At the DFT (PBEsol) level, aluminum atoms randomly occupying ruthenium lattice sites in Al3Ru2 (I4/mmm, No. 139) (c = 6.0/100 per lattice site, or 15% relative to Ru sites only) shows a typical nearest-neighbour Ru–Ru separation of 3.06 Å, a typical nearest-neighbor distance from Ru to Al of 2.51 Å and a typical nearest-neighbour Al–Al separation of 2.66 Å.

At the DFT (PBEsol) level, silicon atoms randomly occupying ruthenium lattice sites in RuSi (Pm-3m, No. 221) (c = 11.8/100 per lattice site, or 24% relative to Ru sites only) (remark: the lattice partly rebuilt itself on relaxing; a cell changed shape, which a film might not allow; not fully relaxed) shows a typical nearest-neighbour Ru–Ru separation of 2.88 Å, a typical nearest-neighbor distance from Ru to Si of 2.38 Å and a typical nearest-neighbour Si–Si separation of 2.48 Å.